{"formula": "Be on Pd's site in amorphous Pd80Si20", "case": "mean over sites", "xc": "RPBE on r2SCAN geometries", "remark": "the same calculation in r2SCAN missed its lab check; a learned potential made the glass; some hops differ from the host atom's; only 2 sites gave a value; sites were chosen for an easy hop of the host's atom", "vacancy-hop activation energy relative to Pd self-diffusion (migration barrier difference minus binding energy) [eV]": 0.09}